## CH2C(CH2)OH* on Cu(111)
rev-vdW-DF2 results
minimum adsorbate–surface C–Cu distance: 2.10 Å
C-H bond length of the adsorbed species: 1.09 Å
intramolecular C–C bond length of the adsorbed species: 1.42 Å
C-O bond length of the adsorbed species: 1.36 Å
O-H bond length of the adsorbed species: 0.98 Å

## atomic C adsorbed on Al-terminated θ-CuAl2(001)
rev-vdW-DF2 results
minimum adsorbate–surface C–Cu distance: 2.01 Å
minimum adsorbate–surface C–Al distance: 2.07 Å